Q: What does HSE give for a Hf-for-Mg substitution (HfMg) in MgO (charge 0, spin 1, about C2h symmetry, nucleus: O with 5 Mg at 2.02 to 2.18 Å and 1 Hf at 2.22 Å, 2.22 Å from the atom with the most spin, mean of 2 alike)?
A: The ¹⁷O hyperfine coupling (Axx + Ayy + Azz)/3 is -9.82 MHz, the ¹⁷O dipolar hyperfine coupling T (A∥ = a_iso + 2T) is 2.46 MHz, the nuclear quadrupole coupling constant of ¹⁷O is 0.47 MHz, the η is 0.31, the net spin within the atom's Voronoi cell is 0.091 electrons and the s-orbital spin population in the atom's PAW sphere is 0.002 electrons.

Task: estimate the PBEsol on HSE06 geometries result for a Sc–vacancy defect pair (ScHf–VO) in monoclinic HfO2 (charge +2, spin 1/2, on the O site with 3 Hf at a mean 2.08 Å, about C1 symmetry, nucleus: O with 3 Hf at 2.04 to 2.19 Å, 2.56 Å from the atom with the most spin).
Answer: ¹⁷O hyperfine coupling (Axx + Ayy + Azz)/3 -12.1 MHz, ¹⁷O dipolar hyperfine coupling T (A∥ = a_iso + 2T) -20.1 MHz, nuclear quadrupole coupling constant of ¹⁷O -2.16 MHz and net spin within the atom's Voronoi cell 0.129 electrons

Q: What does HSE give for a C–Cl defect pair (CO–ClO) in monoclinic ZrO2 (charge -2, spin 1/2, on the O site with 4 Zr at a mean 2.21 Å and the O site with 3 Zr at a mean 2.09 Å, about C1 symmetry, nucleus: O with 4 Zr at 2.15 to 2.28 Å, 3.75 Å from the atom with the most spin)?
A: The ¹⁷O hyperfine coupling (Axx + Ayy + Azz)/3 is -0.69 MHz, the ¹⁷O dipolar hyperfine coupling T (A∥ = a_iso + 2T) is -2.44 MHz, the net spin within the atom's Voronoi cell is 0.024 electrons and the site-projected net spin of p character (PAW sphere) is 0.008 electrons.

Q: What does DD-PBE0 on HSE06 geometries give for a Ni-for-Al substitution (NiAl) in alpha-Al2O3 (charge -2, spin 1/2, about C1 symmetry, nucleus: O with 3 Al at 1.79 to 1.88 Å and 1 Ni at 1.97 Å, 1.97 Å from the atom with the most spin)?
A: The ¹⁷O hyperfine coupling (Axx + Ayy + Azz)/3 is -19.6 MHz, the ¹⁷O dipolar hyperfine coupling T (A∥ = a_iso + 2T) is -4.08 MHz, the nuclear quadrupole coupling constant of ¹⁷O is 1.86 MHz and the net spin within the atom's Voronoi cell is 0.017 electrons.

Task: estimate the r²SCAN on HSE06 geometries result for a W–vacancy defect pair (WHf–VO) in ordered Hf0.5Zr0.5O2 (#7) (polar orthorhombic phase, Hf and Zr in alternate (001) planes, charge -1, spin 1/2, on the O site with 1 Hf and 2 Zr at a mean 2.11 Å, about C1 symmetry, nucleus: O with 1 Hf at 2.06 Å, 1 W at 2.06 Å and 1 Zr at 2.26 Å, 2.06 Å from the atom with the most spin) (remark: this charge is never the stable one; the ground state is unsure; in a test radical the isotropic part was over 25% off the all-electron value).
Answer: ¹⁷O hyperfine coupling (Axx + Ayy + Azz)/3 -9.70 MHz and ¹⁷O dipolar hyperfine coupling T (A∥ = a_iso + 2T) -6.59 MHz

Q: What does r²SCAN on HSE06 geometries give for Mo on Ge's site in rutile GeO2 (P42/mnm) (charge +1, spin 1/2, about D2h symmetry, nucleus: O with 2 Ge at 1.89 to 1.94 Å and 1 Mo at 1.94 Å, 1.94 Å from the atom with the most spin, mean of 4 alike) (remark: in a test radical the isotropic part was over 25% off the all-electron value)?
A: The ¹⁷O hyperfine coupling (Axx + Ayy + Azz)/3 is 1.09 MHz and the ¹⁷O dipolar hyperfine coupling T (A∥ = a_iso + 2T) is -3.21 MHz.

Q: What does DD-PBE0 on HSE06 geometries give for a Mg–Mg defect pair (MgSi–MgSi) in alpha-quartz SiO2 (#154) (charge -1, spin 1/2, about C1 symmetry, nucleus: O with 1 Si at 1.56 Å and 1 Mg at 1.88 Å, 2.49 Å from the atom with the most spin)?
A: The ¹⁷O hyperfine coupling (Axx + Ayy + Azz)/3 is -13.7 MHz, the ¹⁷O dipolar hyperfine coupling T (A∥ = a_iso + 2T) is -4.64 MHz, the nuclear quadrupole coupling constant of ¹⁷O is -2.33 MHz and the net spin within the atom's Voronoi cell is 0.024 electrons.

Task: estimate the PBEsol on HSE06 geometries result for Re on Zn's site in wurtzite ZnO (P63mc) (charge +3, spin 1, about C3v symmetry, nucleus: O with 1 Re at 2.00 Å and 3 Zn at 2.09 Å, 2.0 Å from the atom with the most spin).
Answer: ¹⁷O hyperfine coupling (Axx + Ayy + Azz)/3 -1.71 MHz, ¹⁷O dipolar hyperfine coupling T (A∥ = a_iso + 2T) 4.91 MHz, nuclear quadrupole coupling constant of ¹⁷O -2.04 MHz and net spin within the atom's Voronoi cell 0.133 electrons